DFT results

tetragonal Cd$_3$TeI$_4$ [I$\bar{4}$m2]; HSE06 with spin-orbit coupling; theoretical energy gap 2.29 eV
orthorhombic Mg$_3$VO$_4$ [Cmmm]; r2SCAN+U; shear modulus μ 127 GPa; elastic modulus 306 GPa
Zn19Ge(CN2)20 [P1]; r2SCAN meta-GGA; volume per atom 13.1 A^3/atom
GaCrO3 [R-3]; HSE06 hybrid DFT; theoretical energy gap 5.10 eV